First-principles data

formula & case & functional & remark & result \\
\hline
aqueous cleavage of the Ge-Ge bond of GeH2-Ge on an edge of a ten-atom cage cut from germanium and capped with H, as on a (100) face (a cluster model of germanium) by HF & 3 additional explicit water molecules, 1 M etchant, direct pathway without adduct formation & ωB97M-V/C-PCM//B3LYP-D4 & this method missed its lab check & Gibbs free energy of the reactant complex relative to the separated reactants at 25 °C 41.1 kJ/mol; G(TS) − G(separated reactants) at 25 °C for forming Ge-F, breaking Ge-Ge and transferring 4 H 173.0 kJ/mol; ΔG of the product complex vs. separated reactants (25 °C) 66.6 kJ/mol \\
attack of H₂O₂ on the oxidized hafnium nitride surface model HfF₃-NH₂ in water that cleaves Hf–N and leaves O–O intact & pathway with the entering group first bound to the metal, at 1 M etchant with 3 more explicit waters & ωB97M-V/C-PCM//B3LYP-D4 & this method missed its lab check; includes the metal's uptake of water; the metal may hold too few waters & Gibbs free energy of the reactant complex relative to the separated reactants at 25 °C -183.4 kJ/mol; ΔG_TS1 relative to the sum of the isolated reactants (Hf–O bond making, T = 25 °C) -159.4 kJ/mol; ΔG of the first intermediate (bond unbroken, new non-aqua ligand on the metal) vs. separated reactants at 25 °C -169.5 kJ/mol; Gibbs free energy of TS2 (3 H transfers) relative to the separated reactants at 25 °C -150.4 kJ/mol; second-intermediate free energy referenced to the free reactants (bond not yet broken, entering group other than water bonded to the metal, 25 °C) -196.6 kJ/mol; Gibbs energy ΔG at 25 °C of transition state 3 (hafnium–nitrogen bond cleavage accompanied by hydrogen transfer) referenced to infinitely separated reactants -153.4 kJ/mol \\
HF₂⁻-mediated aqueous cleavage, with NH₄⁺, of the Si-Si bond of SiF-Si at a cage corner, in a ten-atom silicon cluster model capped with H mimicking a (111) face & associative mechanism, 3 additional explicit waters, preformed etchant complex at 1 mol/L & ωB97M-V/SMD//B3LYP-D4 & this method missed its lab check & Gibbs free energy of the reactant complex relative to the separated reactants at 25 °C 27.9 kJ/mol; G(TS1) − G(separated reactants) for Si–F bond formation with H transfer at 25 °C 57.1 kJ/mol; ΔG(INT1, adduct) at 25 °C relative to separated reactants 36.9 kJ/mol; free energy of intermediate 2, with the bond cleaved and a new group on the centre, relative to the isolated reactants at 25 °C 73.6 kJ/mol; Gibbs free energy change at 25 °C from the separated reactants to the third transition state (2 H transfers) 84.8 kJ/mol; ΔG of the product complex vs. separated reactants (25 °C) -86.5 kJ/mol \\
etch reaction of SiHF₂-SiH₃ with NH₄⁺/F⁻ (silicon cluster model, Si-Si bond breaking, aqueous) & associative mechanism, 3 additional explicit waters, preformed etchant complex at 1 mol/L & DLPNO-CCSD(T)/CBS//B3LYP-D4 plus ωB97M-V/SMD solvation & this method missed its lab check & Gibbs free energy of the reactant complex relative to the separated reactants at 25 °C 25.9 kJ/mol; Gibbs energy of the first transition state relative to the separated reactants (Si-F forms and Si-O forms, 25 °C) 65.0 kJ/mol; ΔG(INT1, adduct) at 25 °C relative to separated reactants 26.3 kJ/mol; relative Gibbs energy of TS2 (Si-Si cleavage, 25 °C, separated reactants = 0) 65.5 kJ/mol; free energy of intermediate 2, with the bond cleaved and a new group on the centre, relative to the isolated reactants at 25 °C 45.3 kJ/mol; ΔG of the product complex vs. separated reactants (25 °C) -131.5 kJ/mol \\
the aqueous cleavage of the Sn-O bond of Sn(OH)F2-OSn(OH)3 (a cluster model of SnO2) by OH⁻ & 3 further explicit waters, etchant at 1 mol/L, hydrolysis & PBE0-D3(BJ)/SMD//B3LYP-D4 & this method missed its lab check; includes the metal's uptake of water; the metal may hold too few waters; forms with a further bridge, which can be much lower, were left out & Gibbs free energy of the reactant complex relative to the separated reactants at 25 °C -190.2 kJ/mol; activation free energy ΔG‡ for breaking the Sn-O bond at 25 °C (referenced to infinitely separated reactants) -138.8 kJ/mol; ΔG of the product complex vs. separated reactants (25 °C) -153.8 kJ/mol \\
aqueous etch step in which water, assisted by H₃PO₄, cleaves the Si-Si bond of the Si cluster model SiH₂F-SiH₃ & 3 extra explicit H2O, [etchant] = 1 M, associative pathway & LC-ωPBE-D3(BJ)/SMD//B3LYP-D4 & this method missed its lab check & Gibbs free energy of the reactant complex relative to the separated reactants at 25 °C 25.3 kJ/mol; G(TS1) − G(separated reactants) for Si–O bond formation with H transfer at 25 °C 93.6 kJ/mol; ΔG(INT1, adduct) at 25 °C relative to separated reactants 66.2 kJ/mol; free energy of intermediate 2, with the bond cleaved and a new group on the centre, relative to the isolated reactants at 25 °C 106.0 kJ/mol; ΔG of the product complex vs. separated reactants (25 °C) -75.9 kJ/mol \\
the aqueous cleavage of the In-P bond of In(OH)2(H2O)-PH2 (a cluster model of InP) by acid hydrolysis with H3O⁺ & 4 further explicit waters, etchant at 1 mol/L, hydrolysis & ωB97M-V/C-PCM//B3LYP-D4 & this method missed its lab check; includes the metal's uptake of water; the metal may hold too few waters & Gibbs free energy of the reactant complex relative to the separated reactants at 25 °C -64.6 kJ/mol; G_rel of the first TS (H transfer) at 25 °C, referenced to the free reactants 35.3 kJ/mol; ΔG(intermediate) vs. separated reactants (bond intact, no new ligand on the metal except H2O, 25 °C) -38.3 kJ/mol; ΔG(isolated reactants → transition state 2) for cleavage of the In–P bond at 25 °C -19.4 kJ/mol; ΔG of the product complex vs. separated reactants (25 °C) -37.6 kJ/mol \\
aqueous oxidation of the Si-H bond of Si(OSiH3)(SiH3)2-H (a cluster model of silicon's native oxide) by H2O2 with F⁻ & multi-step oxidation pathway, 3 extra explicit waters, 1 mol L⁻¹ pre-associated etchant & ωB97M-V/SMD//B3LYP-D4 & this method missed its lab check & Gibbs free energy of the reactant complex relative to the separated reactants at 25 °C 27.0 kJ/mol; Gibbs energy change at 25 °C on going from the separated reactants to transition state 1 (Si-O formation accompanied by 2 H transfers) 53.9 kJ/mol; ΔG(separated reactants → intermediate adduct) at 25 °C 41.2 kJ/mol; TS2 free energy relative to the sum of the isolated reactants (H-O forms as Si-H and O-O break with H transfer, T = 25 °C) 98.7 kJ/mol; ΔG of the product complex vs. separated reactants (25 °C) -418.1 kJ/mol \\
Si–N bond rupture upon HF attack on the silicon nitride model compound SiF₃-N(SiH₃)₂ in aqueous media & 4 extra explicit H2O, [etchant] = 1 M, associative pathway & r²SCAN-D4/SMD//B3LYP-D4 & this method missed its lab check & Gibbs free energy of the reactant complex relative to the separated reactants at 25 °C 32.4 kJ/mol; ΔG(INT1, adduct) at 25 °C relative to separated reactants -11.0 kJ/mol; TS2 free energy referenced to the free reactants (H-transfer step, T = 25 °C) 11.2 kJ/mol; free energy of intermediate 2 (an adduct) with respect to the isolated reactants at 25 °C 6.1 kJ/mol; Gibbs free energy of TS3 (Si-O bond formation) relative to the separated reactants at 25 °C 17.8 kJ/mol; ΔG(separated reactants → adduct IM3) at 25 °C -31.5 kJ/mol \\
the aqueous cleavage of the Ge-Ge bond of Ge(GeH3)(OH)2-GeH3 (a cluster model of germanium) by HF & 1 further explicit water, etchant at 1 mol/L, direct path with no adduct & r²SCAN-D4/SMD//B3LYP-D4 & this method missed its lab check & Gibbs free energy of the reactant complex relative to the separated reactants at 25 °C 10.8 kJ/mol; G_rel of TS1 (Ge-F formation, Ge-Ge scission, H transfer, T = 25 °C, isolated reactants as zero) 166.6 kJ/mol; Gibbs free energy of the intermediate (bond cleaved, new group on the central atom) relative to the separated reactants at 25 °C 133.8 kJ/mol; TS2 free energy referenced to the free reactants (H-transfer step, T = 25 °C) 135.5 kJ/mol; ΔG of the product complex vs. separated reactants (25 °C) -10.5 kJ/mol \\
Si–N bond scission by NH₄⁺/HF₂⁻ in water for the Si(NHSiH₃)(OH)₂-NHSiH₃ cluster model of silicon nitride & associative mechanism, 3 additional explicit waters, preformed etchant complex at 1 mol/L & ωB97M-V/C-PCM//B3LYP-D4 & this method missed its lab check & Gibbs free energy of the reactant complex relative to the separated reactants at 25 °C 18.0 kJ/mol; ΔG_TS1 relative to the sum of the isolated reactants (Si–F bond making, T = 25 °C) 56.2 kJ/mol; ΔG(INT1, adduct) at 25 °C relative to separated reactants 36.9 kJ/mol; TS2 free energy referenced to the free reactants (H-transfer step, T = 25 °C) 56.3 kJ/mol; free energy of intermediate 2 (an adduct) with respect to the isolated reactants at 25 °C 6.0 kJ/mol; relative Gibbs energy of TS3 (Si-N scission, 25 °C, separated reactants = 0) 10.0 kJ/mol \\
aqueous-phase H₂PO₄⁻ attack cleaving the B–O linkage of a BF₂-OSi(OH)₃ cluster representing borosilicate glass & 3 extra explicit H2O, [etchant] = 1 M, associative pathway & ωB97M-V/C-PCM//B3LYP-D4 & this method missed its lab check & Gibbs free energy of the reactant complex relative to the separated reactants at 25 °C -11.4 kJ/mol; ΔG(separated reactants → intermediate adduct) at 25 °C -68.7 kJ/mol; ΔG of the product complex vs. separated reactants (25 °C) -67.1 kJ/mol \\
Ga–O bond cleavage in GaCl₂(H₂O)-OGa(OH)₂(H₂O) (a cluster model of Ga₂O₃) by HF in aqueous solution & pathway with the entering group first bound to the metal, at 1 M etchant with 3 more explicit waters & ωB97M-V/SMD//B3LYP-D4 & this method missed its lab check; includes the metal's uptake of water; the metal may hold too few waters; forms with a further bridge, which can be much lower, were left out & Gibbs free energy of the reactant complex relative to the separated reactants at 25 °C -9.3 kJ/mol; ΔG_TS1 relative to the sum of the isolated reactants (Ga–F bond making, T = 25 °C) 5.6 kJ/mol; intermediate free energy referenced to the free reactants (bond not yet broken, entering group other than water bonded to the metal, 25 °C) -20.3 kJ/mol; ΔG(isolated reactants → transition state 2) for cleavage of the Ga–O bond at 25 °C 1.5 kJ/mol; ΔG of the product complex vs. separated reactants (25 °C) -6.7 kJ/mol \\
Si(OSiH₃)(OH)₂–OH + H₃O⁺(aq) (Si–O acid hydrolysis, SiO₂ cluster model) & 3 extra explicit H2O, [etchant] = 1 M, associative pathway & ωB97M-V/C-PCM//B3LYP-D4 & this method missed its lab check; probably too high, as the hydronium must stay beside the bond & Gibbs free energy of the reactant complex relative to the separated reactants at 25 °C 26.9 kJ/mol; G(TS1) − G(separated reactants) for Si–O bond formation with H transfer at 25 °C 74.1 kJ/mol; ΔG(separated reactants → intermediate adduct) at 25 °C 62.9 kJ/mol; G(TS2) − G(separated reactants) for Si–O bond breaking with H transfer at 25 °C 69.9 kJ/mol; ΔG of the product complex vs. separated reactants (25 °C) 28.5 kJ/mol \\
the aqueous cleavage of the Nb-N bond of NbO(OH)2-NHNbO(OH)2 (a cluster model of the oxidised surface of a nitride of Nb) by H3PO4 & 3 further explicit waters, etchant at 1 mol/L, a path on which the metal first binds the new group & ωB97M-V/C-PCM//B3LYP-D4 & this method missed its lab check; includes the metal's uptake of water; the metal may hold too few waters; forms with a further bridge, which can be much lower, were left out & Gibbs free energy of the reactant complex relative to the separated reactants at 25 °C -77.4 kJ/mol; ΔG_TS1 relative to the sum of the isolated reactants (Nb–O bond making, T = 25 °C) -70.4 kJ/mol; ΔG of the first intermediate (bond unbroken, new non-aqua ligand on the metal) vs. separated reactants at 25 °C -86.3 kJ/mol; TS2 free energy referenced to the free reactants (H-transfer step, T = 25 °C) -58.6 kJ/mol; second-intermediate free energy referenced to the free reactants (bond not yet broken, entering group other than water bonded to the metal, 25 °C) -128.6 kJ/mol; relative Gibbs energy of TS3 (Nb-N scission, 25 °C, separated reactants = 0) -99.3 kJ/mol \\
the aqueous oxidation of the Ge-Ge bond of GeH2(OH)-GeH3 (a cluster model of germanium) by H2O2 with F⁻ & 3 further explicit waters, etchant at 1 mol/L, its parts already together, one-step oxidation & LC-ωPBE-D3(BJ)/SMD//B3LYP-D4 & this method missed its lab check & Gibbs free energy of the reactant complex relative to the separated reactants at 25 °C 9.7 kJ/mol; Gibbs energy of the transition state relative to the separated reactants (2 Ge-O bonds form, Ge-Ge breaks, O-O breaks and H transfer, 25 °C) 156.3 kJ/mol; ΔG of the product complex vs. separated reactants (25 °C) -350.5 kJ/mol \\
reaction of aqueous F⁻ with the B(NH₂)₂–NHB(NH₂)₂ cluster (BN model) breaking the B–N bond & 3 extra explicit H2O, [etchant] = 1 M, associative pathway & DLPNO-CCSD(T)/CBS//B3LYP-D4 plus ωB97M-V/SMD solvation & this method missed its lab check & Gibbs free energy of the reactant complex relative to the separated reactants at 25 °C 37.6 kJ/mol; ΔG_TS1 relative to the sum of the isolated reactants (B–F bond making, T = 25 °C) 106.8 kJ/mol; ΔG(INT1, adduct) at 25 °C relative to separated reactants 83.7 kJ/mol; TS2 free energy referenced to the free reactants (H-transfer step, T = 25 °C) 107.3 kJ/mol; free energy of intermediate 2 (an adduct) with respect to the isolated reactants at 25 °C 105.2 kJ/mol; relative Gibbs energy of TS3 (B-N scission, 25 °C, separated reactants = 0) 125.5 kJ/mol \\
Si–O bond cleavage in the low-k organosilicate cluster model Si(OSiH₃)(CH₃)₂–OSiH₃ by HF with HCl in aqueous solution & associative mechanism, 3 additional explicit waters, preformed etchant complex at 1 mol/L & ωB97M-V/C-PCM//B3LYP-D4 & this method missed its lab check & Gibbs free energy of the reactant complex relative to the separated reactants at 25 °C 32.0 kJ/mol; Gibbs energy change at 25 °C on going from the separated reactants to transition state 1 (Si-F formation accompanied by 3 H transfers) 81.8 kJ/mol; ΔG(separated reactants → intermediate adduct) at 25 °C 67.3 kJ/mol; ΔG of the product complex vs. separated reactants (25 °C) 19.0 kJ/mol \\
the aqueous cleavage of the Ge-Ge bond of GeH2-Ge on an edge of a ten-atom cage cut from germanium and capped with H, as on a (100) face (a cluster model of germanium) by OH⁻ & 3 further explicit waters, etchant at 1 mol/L, direct path with no adduct & PBE0-D3(BJ)/SMD//B3LYP-D4 & this method missed its lab check & Gibbs free energy of the reactant complex relative to the separated reactants at 25 °C 22.5 kJ/mol; G_rel of TS1 (Ge-O formation, Ge-Ge scission, H transfer, T = 25 °C, isolated reactants as zero) 82.9 kJ/mol; Gibbs free energy of the intermediate (bond cleaved, new group on the central atom) relative to the separated reactants at 25 °C 77.7 kJ/mol; TS2 free energy referenced to the free reactants (H-transfer step, T = 25 °C) 113.5 kJ/mol; ΔG of the product complex vs. separated reactants (25 °C) 64.1 kJ/mol \\
cleavage of the Si–O bond in the Hf silicate model cluster Si(OH)₃-OHf(OH)₃ by aqueous H₃PO₄ & 3 extra explicit H2O, [etchant] = 1 M, associative pathway & PBE0-D3(BJ)/SMD//B3LYP-D4 & this method missed its lab check; includes the metal's uptake of water; the metal may hold too few waters; forms with a further bridge, which can be much lower, were left out & Gibbs free energy of the reactant complex relative to the separated reactants at 25 °C -66.0 kJ/mol; G(TS1) − G(separated reactants) for Si–O bond formation with H transfer at 25 °C -3.3 kJ/mol; ΔG(INT1, adduct) at 25 °C relative to separated reactants -5.0 kJ/mol; TS2 free energy referenced to the free reactants (H-transfer step, T = 25 °C) 3.2 kJ/mol; free energy of intermediate 2 (an adduct) with respect to the isolated reactants at 25 °C 1.7 kJ/mol; ΔG(separated reactants → adduct IM3) at 25 °C -1.0 kJ/mol \\
SiF₃–N(CH₃)SiH₃ + H₃O⁺(aq) (Si–N acid hydrolysis, SiCN cluster model) & 3 extra explicit H2O, [etchant] = 1 M, associative pathway & ωB97M-V/SMD//B3LYP-D4 & this method missed its lab check & Gibbs free energy of the reactant complex relative to the separated reactants at 25 °C 33.9 kJ/mol; ΔG(INT1, adduct) at 25 °C relative to separated reactants 56.8 kJ/mol; TS2 free energy referenced to the free reactants (H-transfer step, T = 25 °C) 62.1 kJ/mol; free energy of intermediate 2 (an adduct) with respect to the isolated reactants at 25 °C 20.8 kJ/mol; ΔG(separated reactants → adduct IM3) at 25 °C -2.2 kJ/mol; ΔG of the product complex vs. separated reactants (25 °C) -40.5 kJ/mol \\
the aqueous cleavage of the Si-N bond of Si(CH3)(OH)2-NHSiH3 (a cluster model of SiCN) by water (helped by NH3) & 3 further explicit waters, etchant at 1 mol/L, associative path & ωB97M-V/SMD//B3LYP-D4 & this method missed its lab check & Gibbs free energy of the reactant complex relative to the separated reactants at 25 °C 30.4 kJ/mol; G(TS1) − G(separated reactants) for Si–O bond formation with H transfer at 25 °C 66.8 kJ/mol; ΔG(INT1, adduct) at 25 °C relative to separated reactants 66.7 kJ/mol; TS2 free energy referenced to the free reactants (H-transfer step, T = 25 °C) 80.7 kJ/mol; free energy of intermediate 2 (an adduct) with respect to the isolated reactants at 25 °C 41.6 kJ/mol; ΔG of the product complex vs. separated reactants (25 °C) -12.5 kJ/mol \\
the aqueous cleavage of the Si-Si bond of SiH(SiH3)2-SiH3 (a cluster model of silicon) by OH⁻ & 6 further explicit waters, etchant at 1 mol/L, associative path & r²SCAN-D4/SMD//B3LYP-D4 & this method missed its lab check & Gibbs free energy of the reactant complex relative to the separated reactants at 25 °C 29.6 kJ/mol; ΔG_TS1 relative to the sum of the isolated reactants (Si–O bond making, T = 25 °C) 52.4 kJ/mol; ΔG(INT1, adduct) at 25 °C relative to separated reactants 35.7 kJ/mol; relative Gibbs energy of TS2 (Si-Si cleavage, 25 °C, separated reactants = 0) 68.6 kJ/mol; free energy of intermediate 2, with the bond cleaved and a new group on the centre, relative to the isolated reactants at 25 °C 51.0 kJ/mol; G(TS3, H transfer) − G(isolated reactants) at 25 °C 43.3 kJ/mol \\
F⁻-mediated splitting of Si(OSiH₃)(OH)₂-OSiH₃ (SiO₂ model cluster) at its Si–O bond under aqueous conditions & 4 extra explicit H2O, [etchant] = 1 M, associative pathway & LC-ωPBE-D3(BJ)/SMD//B3LYP-D4 & this method missed its lab check & Gibbs free energy of the reactant complex relative to the separated reactants at 25 °C 14.0 kJ/mol; ΔG_TS1 relative to the sum of the isolated reactants (Si–F bond making, T = 25 °C) 45.6 kJ/mol; ΔG(separated reactants → intermediate adduct) at 25 °C 30.6 kJ/mol; ΔG(isolated reactants → transition state 2) for cleavage of the Si–O bond at 25 °C 69.7 kJ/mol; ΔG of the product complex vs. separated reactants (25 °C) 34.7 kJ/mol \\
acid hydrolysis of the Si–O bond in SiF₃-OTi(OH)₃ (titanium silicate cluster model) with H₃O⁺ in aqueous solution & 3 extra explicit H2O, [etchant] = 1 M, associative pathway & ωB97M-V/SMD//B3LYP-D4 & this method missed its lab check; includes the metal's uptake of water; the metal may hold too few waters; forms with a further bridge, which can be much lower, were left out & Gibbs free energy of the reactant complex relative to the separated reactants at 25 °C -6.5 kJ/mol; ΔG_TS1 relative to the sum of the isolated reactants (Si–O bond making, T = 25 °C) 15.0 kJ/mol; ΔG(INT1, adduct) at 25 °C relative to separated reactants 8.7 kJ/mol; TS2 free energy referenced to the free reactants (H-transfer step, T = 25 °C) 16.0 kJ/mol; free energy of intermediate 2 (an adduct) with respect to the isolated reactants at 25 °C 6.1 kJ/mol; relative Gibbs energy of TS3 (Si-O scission, 25 °C, separated reactants = 0) 30.3 kJ/mol \\
Si-O bond rupture in the Si(CH₂SiH₃)(OH)₂-OSiH₃ model cluster by H₃PO₄-assisted water attack in aqueous solution, representing a low-k film or a silane monolayer & 3 extra explicit H2O, [etchant] = 1 M, associative pathway & r²SCAN-D4/SMD//B3LYP-D4 & this method missed its lab check & Gibbs free energy of the reactant complex relative to the separated reactants at 25 °C 9.4 kJ/mol; ΔG(separated reactants → intermediate adduct) at 25 °C 90.8 kJ/mol; ΔG of the product complex vs. separated reactants (25 °C) 17.8 kJ/mol \\
the aqueous cleavage of the Zr-O bond of Zr(OSiH3)2(OH)-OSiH3 (a cluster model of a silicate of Zr) by OH⁻ & 3 further explicit waters, etchant at 1 mol/L, hydrolysis & ωB97M-V/SMD//B3LYP-D4 & this method missed its lab check; includes the metal's uptake of water; the metal may hold too few waters; forms with a further bridge, which can be much lower, were left out & Gibbs free energy of the reactant complex relative to the separated reactants at 25 °C -68.7 kJ/mol; ΔG of the product complex vs. separated reactants (25 °C) -42.2 kJ/mol \\
neutral aqueous hydrolysis of Ge(OH)₃–OGe(OH)₃ (a cluster mimicking GeO₂) at the Ge–O bond & in neat water with 4 additional explicit waters, associative route & ωB97M-V/SMD//B3LYP-D4 & this method missed its lab check & Gibbs free energy of the reactant complex relative to the separated reactants at 25 °C 7.5 kJ/mol; ΔG(INT1, adduct) at 25 °C relative to separated reactants 23.1 kJ/mol; free energy of intermediate 2 (an adduct) with respect to the isolated reactants at 25 °C 51.6 kJ/mol; ΔG(separated reactants → adduct IM3) at 25 °C 31.9 kJ/mol; ΔG of the product complex vs. separated reactants (25 °C) 10.8 kJ/mol \\
H₃PO₄-aided B-N bond scission by H2O in B(NH₂)₂-NHB(NH₂)₂ (cluster representing boron nitride), aqueous phase & 3 extra explicit H2O, [etchant] = 1 M, associative pathway & ωB97M-V/SMD//B3LYP-D4 & this method missed its lab check & Gibbs free energy of the reactant complex relative to the separated reactants at 25 °C 1.7 kJ/mol; G(TS1) − G(separated reactants) for B–O bond formation with H transfer at 25 °C 27.1 kJ/mol; ΔG(INT1, adduct) at 25 °C relative to separated reactants -15.8 kJ/mol; TS2 free energy referenced to the free reactants (H-transfer step, T = 25 °C) -15.8 kJ/mol; free energy of intermediate 2 (an adduct) with respect to the isolated reactants at 25 °C -53.1 kJ/mol; G(TS3, H transfer) − G(isolated reactants) at 25 °C -41.1 kJ/mol \\
NH₃-assisted hydrolysis of the Ge-H bond in Ge(SiH₃)₃-H, a SiGe cluster model, in water & 3 additional explicit water molecules, 1 M etchant, direct pathway without adduct formation & PBE0-D3(BJ)/SMD//B3LYP-D4 & this method missed its lab check & Gibbs free energy of the reactant complex relative to the separated reactants at 25 °C 25.4 kJ/mol; free energy barrier measured from the isolated reactants at 25 °C for forming Ge–O and breaking Ge–H with H transfer 134.0 kJ/mol; ΔG of the product complex vs. separated reactants (25 °C) 39.0 kJ/mol \\
solution-phase oxidation by HO₂⁻ of the Si–Ge linkage in Si(OH)₃–Ge(SiH₃)₃ (a cluster mimicking SiGe, with water as solvent) & with 3 extra water molecules treated explicitly, 1 mol L⁻¹ etchant, oxidation via a multistep mechanism & ωB97M-V/C-PCM//B3LYP-D4 & this method missed its lab check & Gibbs free energy of the reactant complex relative to the separated reactants at 25 °C 0.2 kJ/mol; ΔG_TS1 relative to the sum of the isolated reactants (Si–O bond making, T = 25 °C) 17.0 kJ/mol; ΔG(INT1, adduct) at 25 °C relative to separated reactants -11.4 kJ/mol; ΔG(isolated reactants → transition state 2) for cleavage of the Si–Ge bond at 25 °C -14.3 kJ/mol; free energy of intermediate 2, with the bond cleaved and a new group on the centre, relative to the isolated reactants at 25 °C -63.1 kJ/mol; ΔG_TS3 (relative to separated reactants, Ge-O formation, O-O cleavage, T = 25 °C) -10.6 kJ/mol \\
aqueous cleavage of the Si-O bond of Si(OSiH3)2(O⁻)-OSiH3 (a cluster model of SiO2 in an alkali) by water & in neat water with 3 additional explicit waters, associative route & LC-ωPBE-D3(BJ)/SMD//B3LYP-D4 & this method missed its lab check & Gibbs free energy of the reactant complex relative to the separated reactants at 25 °C -23.4 kJ/mol; G(TS1) − G(separated reactants) for Si–O bond formation with H transfer at 25 °C 51.3 kJ/mol; ΔG(separated reactants → intermediate adduct) at 25 °C 5.1 kJ/mol; ΔG(isolated reactants → transition state 2) for cleavage of the Si–O bond at 25 °C 34.9 kJ/mol; ΔG of the product complex vs. separated reactants (25 °C) -11.5 kJ/mol \\